Computed values

formula; case; theory; remark; result
otherwise H-covered GaN(0001); "reaction NH2* + H* → NH* + H2(g) (elimination from an adsorbed fragment; the group's H leaves with the other site's H) at two neighbouring top atoms (Ga-NH2 and Ga-H), H on three top atoms in four, 1.05 nm² cell"; transition-state theory on RPBE//r2SCAN+rVV10; "not checked against measurements; the surface rearranged as it relaxed"; "log10[k(700 °C)/s⁻¹] 4.6; log10[k(900 °C)/s⁻¹] 6.1; log10[k(1100 °C)/s⁻¹] 7.2"
(0001) surface of β-Si3N4 terminated by F (6.0 nm⁻²) and NH (6.0 nm⁻²); "etch step (*N)2SiF2 + HF(g) → (*N)SiF3 + *NH (HF breaking the Si-N back bond; once the site has reacted with 1 HF; the site also has a dative bond to *NH2), 1.50 nm² cell"; transition-state theory on r2SCAN+rVV10; "this method missed its lab check on barriers; a lower adsorbed state, with the proton already passed, may exist"; "log10 k (k in s⁻¹, reaction from the adsorbed state, 25 °C) -3.0; log10 k (k in s⁻¹, reaction from the adsorbed state, 250 °C) 3.4; log10 k (k in s⁻¹, reaction from the adsorbed state, 600 °C) 6.7"
otherwise clean Si0.5Ge0.5(001)-(2×1) strained to the Si lattice constant (−2.0%); reaction H* + H* → H2(g) (recombinative desorption) at the two atoms of one dimer (Ge-H and Ge-H), 2.36 nm² cell; transition-state theory on r2SCAN+rVV10; "this method missed its lab check on barriers; a higher saddle may lie on the way; one random arrangement of the alloy; other bonds change too; the surface rearranged as it relaxed"; "log10[k(400 °C)/s⁻¹] -0.7; log10[k(600 °C)/s⁻¹] 2.6; log10[k(800 °C)/s⁻¹] 4.7; log10[k(1000 °C)/s⁻¹] 6.1"
hydroxylated monoclinic ZrO2(-111) with 4.5×10¹⁴ cm⁻² bridging OH groups; "reaction O-Zr(NMe2)3* → O-Zr(NMe2)(NMeCH2)* + HNMe2 (hydrogen transfer between ligands; following O-H* + Zr(NMe2)4 → O-Zr(NMe2)3* + HNMe2; the grafted Zr is bonded to two O of the surface), 1.33 nm² cell"; transition-state theory on HSE06-D3(BJ)//r2SCAN+rVV10; "not checked against measurements; the products lie above the transition state"; "log10[k(100 °C)/s⁻¹] -7.4; log10[k(200 °C)/s⁻¹] -3.2; log10[k(300 °C)/s⁻¹] -0.4; log10[k(400 °C)/s⁻¹] 1.5"
otherwise uncovered (110) surface of GaAs; reaction CH3* + H* → CH4(g) (recombinative desorption) at two bonded surface atoms (Ga-CH3 and As-H), 1.35 nm² cell; transition-state theory on ωB97M-V//r2SCAN+rVV10; "r2SCAN+rVV10 missed its lab check on barriers; a higher saddle may lie on the way"; "log10[k(400 °C)/s⁻¹] -0.1; log10[k(550 °C)/s⁻¹] 2.3; log10[k(700 °C)/s⁻¹] 4.0"
otherwise Cl-covered Si(001)-2×1; reaction Si2H6(g) → Si2H5* + H* (dissociative adsorption) at the two atoms of one dimer (bare Si and bare Si), 2.36 nm² cell; transition-state theory on rev-vdW-DF2//r2SCAN+rVV10; r2SCAN+rVV10 missed its lab check on barriers; "log10 of the surface reaction rate constant in s⁻¹, starting from the adsorbed state, at 800 °C 11.0; log10 of the surface reaction rate constant in s⁻¹, starting from the adsorbed state, at 1000 °C 11.2"
bare Ir(111) surface; reaction AlCl3 → AlCl2* + Cl* (dissociative adsorption), 1.02 nm² cell; transition-state theory on rev-vdW-DF2//r2SCAN+rVV10; r2SCAN+rVV10 missed its lab check on barriers; "log10 of the surface reaction rate constant in s⁻¹, starting from the adsorbed state, at 100 °C 8.3; log10 of the surface reaction rate constant in s⁻¹, starting from the adsorbed state, at 200 °C 9.2; log10 of the surface reaction rate constant in s⁻¹, starting from the adsorbed state, at 300 °C 9.9; log10 of the surface reaction rate constant in s⁻¹, starting from the adsorbed state, at 400 °C 10.3"
clean Cu2O(111); reaction HfCl4 → HfCl3* + Cl* (dissociative adsorption), 1.24 nm² cell; transition-state theory on rev-vdW-DF2//r2SCAN+rVV10; "r2SCAN+rVV10 missed its lab check on barriers; the reference surface relaxed to a lower form"; "log10 of the surface reaction rate constant in s⁻¹, starting from the adsorbed state, at 100 °C 11.0; log10 of the surface reaction rate constant in s⁻¹, starting from the adsorbed state, at 200 °C 11.5; log10 of the surface reaction rate constant in s⁻¹, starting from the adsorbed state, at 300 °C 11.8; log10 of the surface reaction rate constant in s⁻¹, starting from the adsorbed state, at 400 °C 12.1"
otherwise H-covered Ge(001)-2×1; reaction Cl* + H* → HCl(g) (recombinative desorption) at the two atoms of one dimer (Ge-Cl and Sn-H), 2.56 nm² cell; transition-state theory on HSE06-D3(BJ)//r2SCAN+rVV10 with a ωB97M-V cluster correction; "r2SCAN+rVV10 missed its lab check on barriers; the products lie above the transition state"; "log10[k(300 °C)/s⁻¹] -2.8; log10[k(400 °C)/s⁻¹] -0.5; log10[k(500 °C)/s⁻¹] 1.3"
amorphous HfF4; ligand transfer F* + BCl3 → Cl* + BFCl2, which hands Cl to a top Hf atom (originally bonded to 6 F), 1.39 nm² cell; transition-state theory on ωB97M-V//r2SCAN+rVV10; "r2SCAN+rVV10 missed its lab check on barriers; a ligand has nearly transferred in the adsorbed state; a lower path may exist; much of the barrier may be the way back from a partly reacted state; one site of one small amorphous model"; "log10 of the surface reaction rate constant in s⁻¹ at 150 °C, from the adsorbed state 11.5; log10 of the surface reaction rate constant in s⁻¹ at 250 °C, from the adsorbed state 11.9; log10 of the surface reaction rate constant in s⁻¹ at 350 °C, from the adsorbed state 12.1"
4H-polytype SiC(000-1) otherwise covered by H; "reaction PH2* → PH* + H* (decomposition of an adsorbed fragment; the group's H moves to a surface C atom that is two bonds from its site) at two neighbouring top atoms (C-PH2 and bare C), 0.98 nm² cell"; transition-state theory on HSE06-D3(BJ)//r2SCAN+rVV10 with a CCSD(T) cluster correction; r2SCAN+rVV10 missed its lab check on barriers; "log10[k(1100 °C)/s⁻¹] 10.7; log10[k(1350 °C)/s⁻¹] 11.0; log10[k(1600 °C)/s⁻¹] 11.3"
clean InP(110) surface; "reaction Al(CH3)3(g) → Al(CH3)2* + CH3* (dissociative adsorption; Al(CH3)2 goes to the P atom and CH3 to the In atom) at two bonded surface atoms (bare In and bare P), 1.47 nm² cell"; transition-state theory on HSE06-D3(BJ)//r2SCAN+rVV10; r2SCAN+rVV10 missed its lab check on barriers; "base-10 logarithm of the forward reaction rate constant (s⁻¹) from the adsorbed complex at 400 °C 10.4; base-10 logarithm of the forward reaction rate constant (s⁻¹) from the adsorbed complex at 550 °C 11.0; base-10 logarithm of the forward reaction rate constant (s⁻¹) from the adsorbed complex at 700 °C 11.4"